Task: estimate the SevenNet-l3i5 (machine-learned potential) result for a neutral tellurium vacancy (site 2 of 2) in orthorhombic Zn3SeTe2 in Cmc21 (24-atom supercell, referenced to the pure elements).
Answer: energy of formation 2.7 eV

Task: estimate the optB86b-vdW result for a neutral oxygen self-interstitial in orthorhombic Ta2O5 in Cmmm (O-rich limit, 28-atom supercell) (remark: doubtful: it includes the strain energy of another functional's geometry).
Answer: energy of formation 0.4 eV

Task: estimate the PBE+D3(BJ) result for a neutral Ge vacancy (site 2 of 2) in SnGe2SiO8 in Imm2 (36-atom cell, from the pure elements) (remark: doubtful: it includes the strain energy of another functional's geometry).
Answer: energy of formation 10.4 eV

Q: What does DFT (PBEsol) give for a neutral Si vacancy in HfTi2Si3C6 in P31m (36-atom cell, from the pure elements) (remark: doubtful: it includes the strain energy of another functional's geometry)?
A: The energy of formation is 7.3 eV.